Computed values

Q: What does RPBE on rescaled r2SCAN geometries give for Cl bound to the Mo vacancy in Mo₃Si (molybdenum silicide) in #223 (6 Mo and 3 Si around the chlorine atom) (remark: not checked against measurements)?
A: The interstitial Cl–vacancy binding energy without zero-point correction (positive = attractive) is 5.48 eV and the trapping energy of interstitial chlorine at the vacancy (positive if trapping is favourable, including r2SCAN zero-point energy) is 5.50 eV.

Task: estimate the RPBE on rescaled r2SCAN geometries result for Cl bound to the N vacancy in Ti₂AlN (titanium aluminum nitride) in #194 (Cl at a site neighboring 6 Ti) (remark: not checked against measurements).
Answer: interstitial Cl–vacancy binding energy without zero-point correction (positive = attractive) 2.14 eV and trapping energy of interstitial chlorine at the vacancy (positive if trapping is favourable, including r2SCAN zero-point energy) 2.12 eV